According to DFT-r2SCAN, Mo3ReS8 (space group Imm2) (+1.5% uniaxial strain along [100]) has a calculated band gap of 0.00 eV.